Calculated properties

Calculations on P21/c monoclinic Hf0.5Zr0.5O2 with cation-site Nb (6.25%) and anion-site N (3.12%) (relaxed lattice parameters and positions (zero stress), one Hf15Zr15Nb2O62N2 SQS, no configurational averaging) with r²SCAN (remark: not checked against measurements) yield a tr(ε∞)/3 of 4.90.
Calculations on tetragonal (P42/nmc) Hf0.5Zr0.5O2 with Sr on 6.25% of the cation sites and compensating vacancies on 3.12% of the O sites (stress-free, one quasi-random Hf15Zr15Sr2O62 cell) with GGA-PBEsol (remark: not checked against measurements; the tetragonal cell is distorted, and is tetragonal only on average) yield a tr(ε∞)/3 of 5.21.
With HSE, we obtain for polar orthorhombic (Pca21) Hf0.5Zr0.5O2 with Cd on 9.38% of the cation sites and compensating vacancies on 4.69% of the O sites (stress-free, one quasi-random Zr15Hf14Cd3O61 cell) (remark: not checked against measurements; the polar phase is strongly distorted; a more distorted form of the stress-free polar phase is lower) a tr(ε∞)/3 of 4.45.
With r2SCAN+rVV10, we obtain for monoclinic (P21/c) Hf0.5Zr0.5O2 with Sn on 37.5% of the cation sites (stress-free, one quasi-random Sn12Hf10Zr10O64 cell) (remark: not checked against measurements; the monoclinic phase is strongly distorted) a tr(ε∞)/3 of 4.53.
With HSE, we obtain for monoclinic (P21/c) Hf0.5Zr0.5O2 with Mo on 12.5% of the cation sites and compensating vacancies on 6.25% of the cation sites (stress-free, one quasi-random Zr14Hf12Mo4O64 cell) (remark: not checked against measurements) a tr(ε∞)/3 of 4.47.
Calculations on vacancy-compensated Sc-doped ZrO2 (monoclinic, P21/c) with 6.25% Sc on cation sites and 1.56% vacancies on O sites (relaxed lattice parameters and positions (zero stress), one Zr30Sc2O63 SQS, no configurational averaging) with r2SCAN+rVV10 (remark: not checked against measurements) yield a tr(ε∞)/3 of 4.83.
Calculations on P21/c monoclinic ZrO2 with cation-site Nb (6.25%) and anion-site N (3.12%) (relaxed lattice parameters and positions (zero stress), one Zr30Nb2O62N2 SQS, no configurational averaging) with r²SCAN (remark: not checked against measurements) yield a tr(ε∞)/3 of 5.06.
Calculations on vacancy-compensated Sr-doped Hf0.75Zr0.25O2 (monoclinic, P21/c) with 6.25% Sr on cation sites and 3.12% vacancies on O sites (relaxed lattice parameters and positions (zero stress), one Hf23Zr7Sr2O62 SQS, no configurational averaging) with GGA-PBEsol (remark: not checked against measurements) yield a tr(ε∞)/3 of 4.92.